- O–H⁺ bonded proton at the (010)-plane 180° domain wall in Pca2₁ orthorhombic HfO$_2$, opposite tetragonal distortion in the two domains, polar layers in registry, Pbca at the wall, q = +1, defect at (0.25, 0.75, 0.25) in the paraelectric parent cell, 3-fold O site, areal defect density 1/(53 Å²): PBEsol on r2SCAN+rVV10 geometries (remark: not checked against measurements; uncorrected for its images' field, which can attract the wall) binding energy to the wall (positive if they attract) 0.014 eV, size of its energy difference between the two domains 0.000 eV
- gas-phase reaction LaEt3 + H2O → LaEt2(OH) + C2H6: CCSD(T)//PBE0-D3(BJ) (remark: not checked against measurements; the reactants first form a complex; the barrier from the reactants' complex may be much higher) activation enthalpy at 298 K (one step, from separated reactants) -63.7 kJ/mol
- C absorbed interstitially just beneath the CoSi$_2$(110) surface with Co/Si termination, 1.2 C atoms/nm², lowest-energy site 2.15–4.3 Å below the surface: rev-vdW-DF2 (remark: metastable, as a structure with a displaced host atom lies lower) largest displacement of a host atom 0.75 Å, strain energy of the host lattice 1.40 eV
- α-cristobalite SiO2(101) with 4.9 single silanols per nm², reaction O-SiMe3* + SiH(NMe2)3 → O-SiH(NMe2)2* + SiMe3(NMe2) (inhibitor's displacement; following O-H* + SiMe3(NMe2) → O-SiMe3* + HNMe2; the grafted Si is bonded to one O of the surface), 1.63 nm² cell: HSE06-D3(BJ)//r2SCAN+rVV10 (remark: not checked against measurements) adsorption energy before reaction (negative if bound) -1.07 eV, reaction energy (from the separated reactants to the separated products) -0.01 eV, reaction energy (from the separated reactants to the separated products, at the best site found) -0.17 eV, reaction energy (from the separated reactants to the adsorbed products, before desorption) -0.61 eV, desorption energy of the gaseous product 0.60 eV
- the gas-phase dissociation TaCl5(NHMe2) → TaCl4(NHMe2) + Cl: PBE0-D3(BJ)//ωB97X-D3(BJ) (remark: not checked against measurements) bond dissociation energy at 0 K 3.67 eV
- F on O's site in amorphous In2O3, at an O site originally bonded to In at 2.13 Å, In at 2.14 Å, In at 2.31 Å, In at 2.34 Å, Fermi level at the conduction band minimum, against ½F2 and ½O2: HSE06 hybrid DFT (remark: a learned potential made the glass; not checked against measurements; one site in one model) formation energy (charge +1) -1.19 eV
- step from cyclo[CH$_2$CH$_2$CHCHCH$_2$CHCHCH]* and O* (initial state) to cyclo[CH$_2$CHCHCH$_2$CHCHCHCH]* and OH* (final state) on the Cu(111) facet: RPBE//rev-vdW-DF2 (remark: not checked against measurements) reaction energy (each species adsorbed separately) 0.32 eV
- amorphous mixed oxide of indium, gallium and zinc in the atomic proportions 1:1:2, In atom (neighbours O at 2.09, 2.09, 2.28 and 2.34 Å; nearest metal Zn at 3.00 Å; 1.6 Å from the defect) with the most spin in its sphere at an O vacancy holding one H (charge 0; as H on metal; the missing O was bonded to 1 In and 2 Zn; nearest metals In at 1.6 Å, Zn at 2.2 Å, Zn at 2.4 Å, Zn at 3.1 Å and Ga at 3.4 Å): HSE06 on r2SCAN geometries (remark: a learned potential made the glass; it may ionize in a larger cell; this form is never the stable one in HSE06) net s spin on the atom (in its PAW sphere) 0.127 electrons, net p spin on the atom (in its PAW sphere) 0.068 electrons, net d spin on the atom (in its PAW sphere) 0.011 electrons
- amorphous InGaZnO$_4$, O atom (bonded to 1 In, 1 Ga and 2 Zn at 1.91 to 2.35 Å), no defects, quench #7: r2SCAN with semicore states (remark: such values missed their lab check; a learned potential made the glass) quadrupole coupling C_Q of ¹⁷O -1.24 MHz
- reaction Ti(CH3CH(CH3)O)3(NH2)* → Ti(CH3CH(CH3)O)3* + NH2* on N/Ti-terminated TiN(100): optB88-vdW//rev-vdW-DF2 (remark: the same calculation in rev-vdW-DF2 missed its lab check) activation barrier from the adsorbed reactant 1.67 eV
- clean W(110), tetrakis(dimethylamido)hafnium adsorbed on a full inhibitor layer of HCOOH (bound by HCOOH → CHO2* + ½ H2; 7.4 per nm²), less one molecule per cell,, in-plane cell area 1.48 nm², pressure of the gas 10 Pa: transition-state theory on optB88-vdW//r2SCAN+rVV10 (remark: not checked against measurements; a better pose may have been missed; with estimated vibrations) log10 of the equilibrium fractional coverage by the intact molecule, ignoring reactions (250 °C) -5.9
- bare Si$_{0.5}$Ge$_{0.5}$(100) in the p(2×2) buckled-dimer reconstruction, surface Si atom (bonded to 2 Si and Ge, and to O of the adsorbate; 0.7 Å below the adsorbate-free surface's top heavy atom) beside intact adsorbed MeOH, adsorbate coverage of 0.82 per nm²: r2SCAN on r2SCAN+rVV10 geometries (remark: one random arrangement of the alloy) Bader charge of Si (ground state) 0.24 e, Bader charge of Si (with the core hole, counting its charge) -0.44 e
- samarium-doped HfO$_2$ in the polar Pca2_1 phase, Sm on 6.25% of cation sites with compensating V_O on 1.56% of O sites, σ = 0, one Hf$_{30}$Sm$_2$O$_{63}$ SQS supercell, coherent polarization reversal with polar/spacer layer exchange: r2SCAN meta-GGA (remark: not checked against measurements) energy of the reversed state relative to the start, with the dopants left in place 20.2 meV per formula unit, spontaneous polarization (half the charge switched along c) 46.3 μC/cm²
- bare C54-TiSi2(001), C atom (bonded to H and 2 C; 3.3 Å above the adsorbate-free surface's top heavy atom) of intact adsorbed pyridine, coverage 0.64 per nm²: PBEsol ΔSCF on r2SCAN+rVV10 geometries (remark: not checked against measurements; the thin slab distorts; the surface is metastable, as it has a lower form) core-level C 1s binding-energy shift (relative to C bonded to H and 2 C in gaseous pyridine, 1.39 and 1.39 Å from its heavy neighbours, after adding the adsorbate-free surface's work function) -2.61 eV
- zinc(II) oxide, N in an interstitial position, net spin moment: 2 μB for charge +1, 1 μB for charge 0: HISS + one-dimensional multiphonon theory with HSE06 coupling (remark: such values missed their lab check badly, and real capture can be far faster) direct multiphonon capture cross-section at 300 K (hole capture at charge 0) 1.7e-19 cm²
- LaCl3(10-10), reaction La(hfac)2* + Cl* → La vacancy + LaCl(hfac)2(g) at a top La atom (originally bonded to 8 Cl), 1.96 nm² cell: RPBE//r2SCAN+rVV10 (remark: not checked against measurements) desorption energy of the etch product 0.23 eV
- amorphous Al2O3 with 7.2 OH per nm², reaction Hacac → acac* + H* (by O-H scission; Hacac = acetylacetone (enol)), 1.11 nm² cell: optB88-vdW//r2SCAN+rVV10 (remark: not checked against measurements; one patch of a glass that a learned potential made; the slab has a lower form) reaction energy (from the separated reactants to the adsorbed products, with the surface annealed) -1.23 eV
- 1,2,4-triazole adsorbed on 4H-SiC(0001), with one OH on each top Si atom, non-dissociative adsorption, θ = 1.02 nm⁻²: ωB97M-V//r2SCAN+rVV10 (remark: not checked against measurements; an idealized termination) adsorption energy (negative if bound) -0.55 eV
- gas-phase reaction In(OtBu)3 + H2S → In(OtBu)2(SH) + tBuOH: transition-state theory on r2SCAN-D4//PBE0-D3(BJ) (remark: not checked against measurements; the saddle lies below the separated products; the reactants first form a complex; the barrier from the reactants' complex may be much higher) log10 of the rate per molecule in s⁻¹ under 100 Pa of the co-reactant (400 °C) 6.2
- N_2O≡Si dangling bond near the Si(001)/Si$_4$O$_5$N$_2$ interface, 4.1 Å into the amorphous Si4O5N2 from interface 1, total charge 0, reaction: Si-H + H2O → Si-OH + H2: r2SCAN + harmonic transition-state theory (remark: one path at one site in one model; an end point may not be fully relaxed; more than one step, with one saddle converged; only H's modes are counted, with one too many at the saddle; no tunnelling; not checked against measurements) kinetic isotope effect on the reverse rate, hydrogen over deuterium (at 125 °C) 0.3, kinetic isotope effect on the reverse rate, hydrogen over deuterium (at 400 °C) 0.7
- C in place of one Si atom 0.4 Å below the Si-terminated NbSi2(10-12) surface, C relaxes off the site: rev-vdW-DF2 height of C above the clean surface's top atoms -1.26 Å, displacement of C from the lattice site 0.98 Å, distance from C to the nearest Si 2.04 Å, distance from C to the nearest Nb 2.14 Å, Bader charge of C -1.75 e, largest displacement of a host atom 0.13 Å
- reaction Ta(N(CH3)2)3* → Ta(N(CH3)2)2* + N(CH3)2* on N-terminated ε-TaN(10-11): r2SCAN+rVV10//rev-vdW-DF2 (remark: the same calculation in rev-vdW-DF2 missed its lab check) activation barrier from the adsorbed reactant 0.64 eV
- gas-phase dissociation Si(OMe)3(OEt) → Si(OMe)3 + OEt: ωB97M-V//ωB97X-D3(BJ) (remark: not checked against measurements; a structure keeps a stray imaginary mode) bond dissociation energy at 0 K 5.34 eV
- gas-phase dissociative electron attachment e⁻ + InEtCl → InEt⁻ + Cl: CCSD(T)//ωB97X-D3(BJ) (remark: not checked against measurements) thermochemical threshold energy at 0 K 2.60 eV
- the aqueous cleavage of the In-N bond of In(OH)2(H2O)-NHIn(OH)2(H2O) (a cluster model of InN) by HF, 3 further explicit waters, etchant at 1 mol/L, a path on which the metal first binds the new group: PBE0-D3(BJ)/SMD//B3LYP-D4 (remark: this method missed its lab check; the change with temperature is unreliable; the metal has fewer neighbors than in many solids, so may react far more easily than its film; the metal may hold too few waters; ωB97M-V's barriers on metals are below measured ones; forms with a further bridge, which can be much lower, were left out) log10 of the Eyring rate per bond in s⁻¹ (80 °C, 1 mol/L of etchant) 1.9
- free-standing (101) slab of tetragonal (P42/nmc) ZrO$_2$ with 5 cation layers, indices w.r.t. 3.6×3.6×5.2 Å cell, 1×2 in-plane repeat, clean: one-shot HSE06 on r2SCAN+rVV10 orbitals and geometries (remark: this method missed its lab check; the k-mesh can miss a band edge) ionisation energy (from the bulk band edge, mean of both faces) 8.26 eV
- W2C (P-31m), Co on W's site, rich limits set by the pure elements or spontaneous vacancies, ignoring other compounds: RPBE on r2SCAN geometries (remark: not checked against measurements) solution energy (W-rich, Co from bulk Co) 0.64 eV, solution energy (C-rich, Co from bulk Co) 0.59 eV
- gas-phase reaction Si(CF3)Cl3 → Si(CF3)Cl2 + Cl: ωB97M(2)//PBE0-D3(BJ) bond dissociation enthalpy at 298 K 464.6 kJ/mol
- gaseous GaMeEt, name: ethyl(methyl)gallium: ωB97X-D3(BJ) shortest Ga-C distance (center to ligand) 1.996 Å, longest Ga-C distance (center to ligand) 2.002 Å, C-Ga-C angle 118 degrees
- an isolated pair of neutral C and Fe atoms, lowest electronic state found, head-on collision, by centre-of-mass energy: scalar-relativistic ωB97M-V (remark: not checked against measurements) distance of closest approach (at 1 eV) 1.198 Å, distance of closest approach (at 3 eV) 1.145 Å, distance of closest approach (at 10 eV) 1.031 Å, distance of closest approach (at 30 eV) 0.878 Å, distance of closest approach (at 100 eV) 0.691 Å, distance of closest approach (at 300 eV) 0.520 Å
- hydroxylated β-Ga$_2$O$_3$(010) surface with 5.8 terminal and 5.8 bridging OH groups per nm², Hf atom (in C6H18HfN3; bonded to 3 N, and to 4 O of the surface) of the adsorbed product of the step O-H* + Hf(NMe2)4 → O-Hf(NMe2)3* + HNMe2, adsorbate coverage of 0.73 per nm²: PBEsol ΔSCF on r2SCAN+rVV10 geometries (remark: its lab check passed, but had no case like this; its calibration, in a metal, may not carry over; the product may have lower forms; less sure for a transition metal in a compound) core-level Hf 4f7/2 binding energy (from the vacuum level of the adsorbate-free surface, calibrated to one measured line) 20.10 eV
- monoclinic P21/c Hf$_{0.5}$Zr$_{0.5}$O$_2$ with 12.5% cation-site La doping and 3.12% of O sites vacant for charge compensation, +2% biaxial strain relative to the polar phase's (001) plane, lowest-energy orientation for this phase, one Hf$_{14}$Zr$_{14}$La$_4$O$_{62}$ SQS cell: r2SCAN+rVV10 (remark: not checked against measurements) mean static permittivity (at fixed strain) 19.8, static permittivity normal to the film (at fixed strain, with its long axis in the film's plane and its twofold axis in the film's plane) 22.1, mean optical permittivity 4.64, lowest principal static permittivity (at fixed strain) 17.2, middle principal static permittivity (at fixed strain) 20.1, highest principal static permittivity (at fixed strain) 22.1